Simulation summary

Nb5B3 (P-1)
functional: r2SCAN meta-GGA
enthalpy of formation: -0.63 eV per atom

Fe9Co4 (I4/m), (100) surface
functional: r2SCAN meta-GGA
γ_surf: 2.75 J/m^2

AlPd2Li (I4/mmm)
functional: r2SCAN meta-GGA
negative of the reaction energy for N2 uptake: 2.58 eV per molecule
first-step gravimetric N2 capacity: 1.9 %

In2Fe4NaSbO12 (Pmma)
functional: r2SCANh
crystal density: 5.67 g/cc
energy relative to the most stable decomposition products: 40 meV/atom

CoMn3 (Cmcm)
functional: r2SCAN meta-GGA
highest magnetic moment on any atom: 3.59 Bohr magnetons
net magnetization: 1.01 T
modulus of the electron spin polarization P(E_F): 6 %
energy gain of the FM state over the most stable alternative spin configuration: -245 meV per magnetic atom

Fe3Mn2Ge3 (Cmcm)
functional: r2SCAN meta-GGA
remark: the magnetic order is undecided
net magnetic moment μ: 1.67 μ_B/atom

FeNi (R-3m)
functional: r2SCAN meta-GGA
enthalpy of formation: 0.00 eV per atom

V12Cu3Ga4AlN4 (R3), (0001) surface
functional: r2SCAN meta-GGA
γ_surf: 2.56 J/m^2

hexagonal GaTe
functional: r2SCAN+rVV10
net magnetic moment μ: 0.00 μ_B/atom

half-Heusler ZrNiGe (F-43m)
functional: r2SCAN meta-GGA
net magnetic moment μ: 0.00 μ_B/atom

(101) Al3Pt2Si surface (P4/nmm)
functional: r2SCAN meta-GGA
γ_surf: 1.38 J/m^2

MnAlF7 (P21/c)
functional: r2SCAN+U
volume per atom: 11.4 A^3/atom

MgMn4Te5 (I4/mmm), (001) surface
functional: r2SCAN+rVV10
γ_surf: 0.15 J/m^2

RuCrO4 (I41md)
functional: LAK
net magnetic moment μ: 0.00 μ_B/atom

Li2O (P-6)
functional: r2SCAN meta-GGA
crystal density: 2.14 g/cc
energy relative to the most stable decomposition products: 124 meV/atom
cohesive energy of the solid: 3.86 eV per atom
measured: Li2O (Fm-3m): density 2 g/cm³ (293 K), cohesive energy 4.033 eV per atom

Mg2OCN2 (C2/m)
functional: r2SCAN+rVV10
enthalpy of formation: -1.51 eV per atom

GaLu3O6 (Ia-3)
functional: r2SCAN+U
enthalpy of formation: -3.42 eV per atom

MoMgO (P4/nmm)
functional: r2SCAN meta-GGA
enthalpy of formation: -1.92 eV per atom

K3AgTe2 (Ibam)
functional: r2SCAN meta-GGA
enthalpy of formation: -0.93 eV per atom

La2NiO5 (Cccm)
functional: r2SCAN+U
crystal density: 6.79 g/cc
energy relative to the most stable decomposition products: 151 meV/atom
Fermi-level density of states: 0.33 per eV per atom

NiCd2Mg2Ca2O7 (R-3m)
functional: r2SCAN meta-GGA
calculated bandgap energy: 1.40 eV

SnLi2F6 (P42/mnm)
functional: r2SCAN+U+rVV10
calculated bandgap energy: 6.20 eV

GaAuSiO5 (P1)
functional: r2SCAN meta-GGA
net magnetic moment μ: 0.00 μ_B/atom

MnSe2 (Pnnm)
functional: HSE06 hybrid DFT
calculated bandgap energy: 0.56 eV